{"formula": "Zr4Ni7PdSb4", "sg": "Pm", "case": "middle pair", "xc": "DFT (r2SCAN)", "density of states within about 0.4 eV of the Fermi level [states/eV per atom]": 0.579, "interaction energy of the pair (negative for attraction) [eV]": -0.035}